Computed values

Within LDA (VWN), As [Cmce, #64] (+3% uniaxial deformation along [001]) is found to have a density of states N(E) averaged over approximately EF ± 0.2 eV of 0.072 states/eV per atom.
Within r²SCAN, ScPtCdAl [F4̄3m, #216] is found to have a density of states N(E) averaged over approximately EF ± 0.2 eV of 0.416 states/eV per atom and a mean Fermi velocity ⟨vF⟩ of 5.438 10⁵ m/s.
Within DFT-LDA, Ge₂Ga₂Te₅ [P3̄m1, #164] (in the Ge₂Sc₂Te₅ lattice) is found to have a density of states N(E) averaged over approximately EF ± 0.2 eV of 0.437 states/eV per atom.
InGaSb2N4 [Pm] was studied in GGA-PBEsol, where its density of states N(E) averaged over approximately EF ± 0.2 eV equals 0.127 states/eV per atom.
Within GGA-PBE, Mo₅RuAl₂ [P4̄m2, #115] (-0.8% equibiaxial strain in (110)) (remark: doubtful) is found to have a density of states N(E) averaged over approximately EF ± 0.2 eV of 0.583 states/eV per atom.
Ni4GeSi3 [R3] (+1% biaxial strain in the (0001) plane) was studied in GGA-PBEsol, where its density of states N(E) averaged over approximately EF ± 0.2 eV equals 0.342 states/eV per atom, its strain energy Es equals 1.778 meV/atom and its average in-plane stress (σxx + σyy)/2 (tensile > 0) equals 2.484 GPa.
Within GGA-PBEsol, CuNi [P6̄m2, #187] (remark: doubtful) is found to have a density of states N(E) averaged over approximately EF ± 0.2 eV of 0.829 states/eV per atom.
NiSb [P63/mmc] (started as wurtzite) was studied in r²SCAN, where its density of states N(E) averaged over approximately EF ± 0.2 eV equals 0.684 states/eV per atom and its ΔE relative to P63/mmc equals 333.4 meV/atom.